{"formula": "Sc6SiS4", "sg": "Cmcm", "xc": "r2SCAN", "bulk elastic modulus [GPa]": 97}
{"formula": "tetragonal CsNaSe", "sg": "#129", "xc": "r2SCAN+rVV10", "bulk elastic modulus [GPa]": 22}
{"formula": "In2AsSe", "sg": "P4/mmm", "case": "(110) surface", "xc": "r2SCAN", "vacuum work function [eV]": 4.24}
{"formula": "rock-salt calcium monosulfide", "xc": "HSE06", "net magnetization [Bohr magnetons per atom]": 0.00}
{"formula": "trigonal Sc₂S", "sg": "#164", "xc": "r2SCAN+rVV10", "formation energy [eV atom⁻¹]": -1.42}
{"formula": "Ta2Ge", "sg": "I4/mmm", "case": "(110) surface", "xc": "r2SCAN", "vacuum work function [eV]": 4.42}
{"formula": "cubic LiCu₂", "sg": "#227", "case": "(311) surface plane", "xc": "r2SCAN", "surface energy σ [J/m^2]": 1.25}
{"formula": "cubic NaRe₂O₆", "sg": "#225", "xc": "r2SCAN", "average volume per atom [Å3/atom]": 12.1}
{"formula": "cubic Hf₃Ni₃Sb₄", "sg": "#220", "xc": "HSE06+D3", "calculated direct gap Eg^dir [eV]": 1.06, "density ρ [g/cc]": 11.37, "energy above the convex hull of competing phases [meV per atom]": -60}
{"formula": "tetragonal RaY₂O₂", "sg": "#139", "xc": "r2SCAN+rVV10", "density ρ [g/cc]": 4.94, "energy above the convex hull of competing phases [meV per atom]": 115, "energy of cohesion [eV atom⁻¹]": 5.71, "DOS at EF [per eV per atom]": 0.46}
{"formula": "orthorhombic CrFeP", "sg": "#62", "case": "(210) surface plane", "xc": "r2SCAN", "E_ads(H) from r2SCAN [eV]": -0.881}
{"formula": "triclinic Bi₃CuGe₆O₁₈", "sg": "#1", "xc": "r2SCANh", "net magnetization [Bohr magnetons per atom]": 0.00}